First-principles data

The reaction Mo(C6H6)2 → Mo(C6H6)* + C6H6 on amorphous Al2O3 with 7.2×10¹⁴ OH/cm² (1.11 nm² supercell, gas pressure 10 Pa) was studied in transition-state theory on optB88-vdW//r2SCAN+rVV10 (remark: r2SCAN+rVV10 missed its lab check on sticking probabilities; a higher saddle may lie on the way; a lower path may exist; a structure isn't fully relaxed; an upper limit; one patch of a glass that a learned potential made; other bonds change too; the slab has a lower form), where its lg(r_net / s⁻¹) per site, competing pathways excluded, T = 150 °C equals -6.9, its lg(r_net / s⁻¹) per site, competing pathways excluded, T = 250 °C equals -5.4, its lg(r_net / s⁻¹) per site, competing pathways excluded, T = 350 °C equals -4.4 and its lg(r_net / s⁻¹) per site, competing pathways excluded, T = 450 °C equals -3.6.
The reaction [C2H3O2]* + Mo(NtBu)2(NMe2)2 → NMe2* + [C2H3O2]Mo(NtBu)2(NMe2) (Mo(NtBu)2(NMe2)2 = bis(tert-butylimido)bis(dimethylamido)molybdenum) at a full inhibitor layer of acetic acid (bound by AcOH + OH* → C2H3O2* + H2O; 3.4 per nm²), less one molecule per cell, on amorphous SiO2 with 4.1×10¹⁴ OH/cm² (1.45 nm² supercell, gas pressure 10 Pa) was studied in transition-state theory on rev-vdW-DF2//r2SCAN+rVV10 (remark: not checked against measurements; an unconfirmed saddle; one patch of a glass that a learned potential made; the separated products may be too high; the slab has a lower form; with estimated vibrations), where its lg(r_net / s⁻¹) per site, competing pathways excluded, T = 150 °C equals -5.9, its lg(r_net / s⁻¹) per site, competing pathways excluded, T = 250 °C equals -5.5 and its lg(r_net / s⁻¹) per site, competing pathways excluded, T = 350 °C equals -5.1.
Within transition-state theory on r2SCAN+rVV10, the reaction O-H* + Si(nPr)(OMe)3 → O-Si(nPr)(OMe)2* + MeOH (Si(nPr)(OMe)3 = trimethoxy(propyl)silane) on TiN(111) with a full monolayer of O at the next-layer N lattice sites and 1/3 ML H bonded to O (0.93 nm² supercell, gas pressure 10 Pa) (remark: this method missed its lab check on sticking probabilities; includes a surface proton's move) is found to have a lg(r_net / s⁻¹) per site, competing pathways excluded, T = 150 °C of -1.9, a lg(r_net / s⁻¹) per site, competing pathways excluded, T = 250 °C of -2.6, a lg(r_net / s⁻¹) per site, competing pathways excluded, T = 350 °C of -3.1 and a lg(r_net / s⁻¹) per site, competing pathways excluded, T = 450 °C of -3.5.
Within transition-state theory on optB88-vdW//r2SCAN+rVV10, the reaction [C6H4N3]* + HfCp(NMe2)3 → NMe2* + [C6H4N3]Hf(C5H5)(NMe2)2 (HfCp(NMe2)3 = (cyclopentadienyl)tris(dimethylamido)hafnium) at a full inhibitor layer of benzotriazole (bound by benzotriazole + NH2* → C6H4N3* + NH3; 3.4 per nm²), less one molecule per cell, on NH2/NH-terminated amorphous Si3N4 (4.3 NH2/nm², 4.3 NH/nm²) (1.16 nm² supercell, gas pressure 10 Pa) (remark: not checked against measurements; its edge-sharing tetrahedra may be unusually reactive; one patch of a glass that a learned potential made; the slab has a lower form; with estimated vibrations) is found to have a lg(r_net / s⁻¹) per site, competing pathways excluded, T = 150 °C of -21.1, a lg(r_net / s⁻¹) per site, competing pathways excluded, T = 250 °C of -18.2 and a lg(r_net / s⁻¹) per site, competing pathways excluded, T = 350 °C of -16.3.
The reaction HfCl4 → HfCl3* + Cl* at a full inhibitor layer of butanethiol (bound by BuSH → C4H9S* + H*; 2.5 per nm²), less one molecule per cell, on bare TiC(100) surface (1.21 nm² supercell, gas pressure 10 Pa) was studied in transition-state theory on r2SCAN+rVV10 (remark: not checked against measurements; the product can fall back, so it assumes a further step that takes 1 s; with estimated vibrations), where its lg(r_net / s⁻¹) per site, competing pathways excluded, T = 150 °C equals -13.7, its lg(r_net / s⁻¹) per site, competing pathways excluded, T = 250 °C equals -10.9 and its lg(r_net / s⁻¹) per site, competing pathways excluded, T = 350 °C equals -9.0.
The reaction O-H* + Ru(EtCp)2 → O-Ru(EtCp)* + EtCpH (Ru(EtCp)2 = bis(ethylcyclopentadienyl)ruthenium) at a full inhibitor layer of butylphosphonic acid (bound by BuPO3H2 + OH* → PC4H10O3* + H2O; 3.3 per nm²) on amorphous HfO2 with 6.7 OH per nm² (1.19 nm² cell, gas at 10 Pa) was studied in transition-state theory on optB88-vdW//r2SCAN+rVV10 (remark: not checked against measurements; one patch of a glass that a learned potential made; with estimated vibrations), where its lg(r_net / s⁻¹) per site, competing pathways excluded, T = 150 °C equals -31.1, its lg(r_net / s⁻¹) per site, competing pathways excluded, T = 250 °C equals -25.5 and its lg(r_net / s⁻¹) per site, competing pathways excluded, T = 350 °C equals -21.7.
Within transition-state theory on rev-vdW-DF2//r2SCAN+rVV10, the reaction HfCl4 → HfCl3* + Cl* at a full inhibitor layer of trichloro(propyl)silane (bound by Si(nPr)Cl3 → SiC3H7Cl* + 2 Cl*; 1.3 per nm²), less one molecule per cell, on bare (0001) face of ruthenium (1.57 nm² supercell, gas pressure 10 Pa) (remark: not checked against measurements; an unconfirmed saddle; the inhibitors move aside, over an unknown barrier; the product can fall back, so it assumes a further step that takes 1 s; with estimated vibrations) is found to have a lg(r_net / s⁻¹) per site, competing pathways excluded, T = 150 °C of -0.2, a lg(r_net / s⁻¹) per site, competing pathways excluded, T = 250 °C of -0.1 and a lg(r_net / s⁻¹) per site, competing pathways excluded, T = 350 °C of 0.0.
The reaction Si-H* + PCl3 → Si-PCl2* + HCl on Si(110) at 1 ML H coverage (one H on every top-layer Si) (1.25 nm² supercell, gas pressure 10 Pa) was studied in transition-state theory on r2SCAN+rVV10 (remark: this method missed its lab check on sticking probabilities; with estimated vibrations), where its lg(r_net / s⁻¹) per site, competing pathways excluded, T = 150 °C equals -20.0, its lg(r_net / s⁻¹) per site, competing pathways excluded, T = 250 °C equals -16.0, its lg(r_net / s⁻¹) per site, competing pathways excluded, T = 350 °C equals -13.3 and its lg(r_net / s⁻¹) per site, competing pathways excluded, T = 450 °C equals -11.3.